DFT results

DFT-r2SCAN predicts that TiTaO4 [Cmmm] (remark: doubtful: it includes the strain energy of another functional's geometry) has an energy per atom referenced to the Cmc21 structure of -152.2 meV per atom. r²SCAN+rVV10 gives SnO [No. 31] (remark: doubtful: it includes the strain energy of another functional's geometry) an energy per atom referenced to the Cmc21 structure of -55.04 meV per atom. revPBE predicts that PdBi [No. 221] (remark: doubtful: it includes the strain energy of another functional's geometry) has an energy per atom referenced to the Cmc21 structure of 54.61 meV per atom. MACE-MPA-0+D3(BJ) (machine-learned potential) gives Al2O3 [No. 148] an energy per atom referenced to the Cmc21 structure of -52.73 meV per atom.